We ran MACE-MPA-0 (machine-learned potential) on Sr2IrCd2 (#12) and found that its Hill shear modulus is 15.51 GPa, its Hill Young's modulus EH is 40.48 GPa, its Voigt-Reuss-Hill Poisson ratio ν_VRH is 0.305, its longitudinal acoustic velocity (polycrystalline average) is 2.858 km/s, its aggregate shear-wave velocity VS is 1.515 km/s and its ΘD (elastic) is 163.9 K.
We ran PET-OMat-S (machine-learned potential) on FeMnS3 (P21/m) and found that its Hill shear modulus is 43.92 GPa, its Hill Young's modulus EH is 102.8 GPa, its Voigt-Reuss-Hill Poisson ratio ν_VRH is 0.171, its longitudinal acoustic velocity (polycrystalline average) is 4.983 km/s, its aggregate shear-wave velocity VS is 3.139 km/s and its ΘD (elastic) is 413.2 K.
We ran EAM (force field) on CoPdNi (#44) and found that its Hill shear modulus is 52.79 GPa, its Hill Young's modulus EH is 143.0 GPa, its Voigt-Reuss-Hill Poisson ratio ν_VRH is 0.354, its longitudinal acoustic velocity (polycrystalline average) is 4.852 km/s, its aggregate shear-wave velocity VS is 2.307 km/s and its ΘD (elastic) is 332.9 K.
When V4C2SnPb (#187) is calculated with r²SCAN, the Hill shear modulus is 74.21 GPa, the Hill Young's modulus EH is 189.9 GPa, the C11 is 254.7 GPa, the C12 is 113.8 GPa, the C13 is 79.71 GPa and the C33 is 241.6 GPa.
When Ga7P2As3Sb2 (#160) is calculated with PET-MAD-S 1.6+D3(BJ) (machine-learned potential), the Hill shear modulus is 39.49 GPa, the Hill Young's modulus EH is 98.36 GPa, the C11 is 121.9 GPa, the C12 is 37.82 GPa, the C13 is 30.67 GPa and the C33 is 138.1 GPa.
When Cs3Cl2Br (#187) is calculated with DFT-LDA, the Hill shear modulus is 7.02 GPa, the Hill Young's modulus EH is 18.69 GPa, the C11 is 22.69 GPa, the C12 is 15.42 GPa and the C13 is 14.35 GPa.
We ran PET-OMat-S (machine-learned potential) on Ru4Co3 (#139) and found that its Hill shear modulus is 138.2 GPa, its Hill Young's modulus EH is 342.7 GPa, its C11 is 425.2 GPa, its C12 is 61.45 GPa, its C13 is 172.1 GPa and its C33 is 315.6 GPa.
We ran PET-MAD-S 1.6 (machine-learned potential) on InGaWO6 (P-31c) and found that its Hill shear modulus is 72.94 GPa, its Hill Young's modulus EH is 192.4 GPa, its C11 is 329.0 GPa, its C12 is 157.9 GPa, its C13 is 118.0 GPa and its C33 is 207.3 GPa.
When LiGaCl4 (#82) is calculated with GGA-PBEsol, the Hill shear modulus is 2.89 GPa, the Hill Young's modulus EH is 7.35 GPa, the C11 is 7.78 GPa, the C12 is 2.15 GPa and the C13 is 6.29 GPa.
We ran MACE-MPA-0 (machine-learned potential) on Ca3Au2Mg2Sb4 (#164) and found that its Hill shear modulus is 25.05 GPa, its Hill Young's modulus EH is 63.51 GPa, its C11 is 96.10 GPa, its C12 is 44.16 GPa, its C13 is 23.37 GPa and its C33 is 57.96 GPa.
When Mn2Pt3Pd3 (P1) is calculated with PET-OMat-S (machine-learned potential) (remark: doubtful), the Hill shear modulus is 54.47 GPa, the Hill Young's modulus EH is 143.2 GPa, the Γ-point frequency of the computational cell's topmost phonon branch is 266.6 cm-1, the Voigt-Reuss-Hill Poisson ratio ν_VRH is 0.314, the longitudinal acoustic velocity (polycrystalline average) is 3.808 km/s and the aggregate shear-wave velocity VS is 1.982 km/s.
When Co2As (#139) is calculated with r²SCAN, the Hill shear modulus is 89.26 GPa, the Hill Young's modulus EH is 233.2 GPa, the Voigt-Reuss-Hill Poisson ratio ν_VRH is 0.306, the longitudinal acoustic velocity (polycrystalline average) is 6.145 km/s, the aggregate shear-wave velocity VS is 3.247 km/s and the ΘD (elastic) is 464.4 K.
We ran PET-MAD-S 1.6 (machine-learned potential) on K2LiGaF6 (#225) and found that its Hill shear modulus is 30.65 GPa, its Hill Young's modulus EH is 77.56 GPa, its C11 is 80.99 GPa, its C12 is 42.13 GPa, its C44 is 41.60 GPa and its Voigt-Reuss-Hill Poisson ratio ν_VRH is 0.265.
We ran PET-MAD-S 1.6 (machine-learned potential) on Cs2TaBr6 (#225) and found that its Hill shear modulus is 7.36 GPa, its Hill Young's modulus EH is 18.21 GPa, its C11 is 18.54 GPa, its C12 is 7.99 GPa, its C44 is 9.21 GPa and its Voigt-Reuss-Hill Poisson ratio ν_VRH is 0.236.
When MgZn4S2Se3 (R3m) is calculated with PET-OMat-S (machine-learned potential), the Hill shear modulus is 25.88 GPa, the Hill Young's modulus EH is 67.50 GPa, the C11 is 99.98 GPa, the C12 is 39.78 GPa, the C13 is 32.93 GPa and the C33 is 106.4 GPa.
When WMnFeZn (F-43m) (on the lattice of WMnFeAl) is calculated with MACE-MPA-0 (machine-learned potential), the Hill shear modulus is 69.14 GPa, the Hill Young's modulus EH is 188.0 GPa, the C11 is 266.4 GPa, the C12 is 202.4 GPa, the C44 is 115.1 GPa and the Voigt-Reuss-Hill Poisson ratio ν_VRH is 0.360.
When C4H4I2HgN2 (#15) is calculated with r2SCAN+D3(BJ), the Hill shear modulus is 4.23 GPa, the Hill Young's modulus EH is 11.00 GPa, the Voigt-Reuss-Hill Poisson ratio ν_VRH is 0.301, the longitudinal acoustic velocity (polycrystalline average) is 1.912 km/s and the aggregate shear-wave velocity VS is 1.019 km/s.
When BeHgGe2P4 (#40) is calculated with PET-MAD-S 1.6 (machine-learned potential), the Hill shear modulus is 44.57 GPa, the Hill Young's modulus EH is 111.7 GPa, the Γ-point frequency of the computational cell's topmost phonon branch is 576.4 cm-1, the configurational energy (I-4 ordering taken as zero) is 22.49 meV/atom, the Voigt-Reuss-Hill Poisson ratio ν_VRH is 0.253 and the longitudinal acoustic velocity (polycrystalline average) is 5.198 km/s.
We ran GGA-PBEsol on Be2Mg3SSe4 (#119) and found that its Hill shear modulus is 22.09 GPa, its Hill Young's modulus EH is 59.08 GPa, its C11 is 100.1 GPa, its C12 is 26.76 GPa and its C13 is 49.38 GPa.
When Mn2CoPt2Pd3 (#38) is calculated with PET-OMat-S (machine-learned potential), the Hill shear modulus is 61.69 GPa, the Hill Young's modulus EH is 160.9 GPa, the Voigt-Reuss-Hill Poisson ratio ν_VRH is 0.304, the longitudinal acoustic velocity (polycrystalline average) is 4.183 km/s, the aggregate shear-wave velocity VS is 2.220 km/s and the ΘD (elastic) is 302.5 K.
When NaBaSrO6At (#216) is calculated with GGA-PBEsol, the Hill shear modulus is 24.62 GPa, the Hill Young's modulus EH is 67.19 GPa, the C11 is 165.5 GPa, the C12 is 41.24 GPa and the C44 is 11.72 GPa.
We ran PET-OMat-S (machine-learned potential) on Ca3Hg2As4 (#12) and found that its Hill shear modulus is 20.38 GPa, its Hill Young's modulus EH is 52.93 GPa, its Voigt-Reuss-Hill Poisson ratio ν_VRH is 0.298, its longitudinal acoustic velocity (polycrystalline average) is 3.393 km/s, its aggregate shear-wave velocity VS is 1.818 km/s and its ΘD (elastic) is 207.9 K.
We ran r²SCAN on In4AsSb3 (#121) and found that its Hill shear modulus is 23.66 GPa, its Hill Young's modulus EH is 60.65 GPa, its C11 is 67.51 GPa, its C12 is 35.76 GPa, its C13 is 35.86 GPa and its C33 is 67.19 GPa.
When La2CoPtC (#123) (using the La2CoAuC cell parameters) is calculated with HSE (remark: doubtful), the Hill shear modulus is 28.09 GPa, the Hill Young's modulus EH is 72.45 GPa, the C11 is 163.2 GPa, the C12 is 57.79 GPa, the C13 is 22.33 GPa and the C33 is 60.43 GPa.
When 4H-Si (#194) is calculated with optB88-vdW, the Hill shear modulus is 65.98 GPa, the Hill Young's modulus EH is 158.2 GPa, the C11 is 183.8 GPa, the C12 is 46.67 GPa and the C13 is 31.29 GPa. Experiment gives Si (Fd-3m) a shear modulus of 64 GPa (300 K) and a Young's modulus of 162 GPa.
When MgInCoCl6 (#149) is calculated with MACE-MPA-0 (machine-learned potential), the Hill shear modulus is 10.86 GPa, the Hill Young's modulus EH is 27.12 GPa, the C11 is 45.82 GPa, the C12 is 17.19 GPa, the C13 is 6.85 GPa and the C33 is 22.48 GPa.
When Sr4PdAg3 (#166) is calculated with PET-OMat-S (machine-learned potential), the Hill shear modulus is 13.94 GPa, the Hill Young's modulus EH is 36.56 GPa, the C11 is 50.42 GPa, the C12 is 23.55 GPa, the C13 is 22.07 GPa and the C33 is 54.11 GPa.
When Ba2AlSbO6 (#225) is calculated with MACE-MPA-0 (machine-learned potential), the Hill shear modulus is 81.35 GPa, the Hill Young's modulus EH is 205.3 GPa, the C11 is 200.0 GPa, the C12 is 115.6 GPa, the C44 is 126.0 GPa and the Voigt-Reuss-Hill Poisson ratio ν_VRH is 0.262.
When Ta4Pd (#87) is calculated with EAM (force field), the Hill shear modulus is 60.03 GPa, the Hill Young's modulus EH is 161.8 GPa, the C11 is 256.8 GPa, the C12 is 123.8 GPa, the C13 is 151.3 GPa and the C33 is 222.7 GPa.
We ran GGA-PBEsol on InGa3As3Sb (P3m1) and found that its Hill shear modulus is 31.41 GPa, its Hill Young's modulus EH is 80.07 GPa, its C11 is 102.4 GPa, its C12 is 42.60 GPa, its C13 is 28.70 GPa and its C33 is 128.2 GPa.
When Pb2CaB6O12 (#148) is calculated with MACE-MPA-0 (machine-learned potential), the Hill shear modulus is 22.91 GPa, the Hill Young's modulus EH is 57.45 GPa, the C11 is 119.5 GPa, the C12 is 31.74 GPa, the C13 is 6.04 GPa and the C33 is 56.26 GPa.
When ZnPbP2 (#39) is calculated with PET-OMat-S (machine-learned potential), the Hill shear modulus is 29.58 GPa, the Hill Young's modulus EH is 75.18 GPa, the Voigt-Reuss-Hill Poisson ratio ν_VRH is 0.271, the longitudinal acoustic velocity (polycrystalline average) is 4.084 km/s, the aggregate shear-wave velocity VS is 2.290 km/s and the ΘD (elastic) is 260.8 K.